Simulation summary

Q: What does r2SCAN meta-GGA give for ErWC2 (space group Pnma)?
A: The heat of formation is -0.43 eV/atom.

Q: What does r2SCAN meta-GGA give for Sr$_{3}$Ag$_{6}$Cd$_{5}$ (space group Immm, orthorhombic)?
A: The total magnetic moment per atom is 0.00 μB per atom.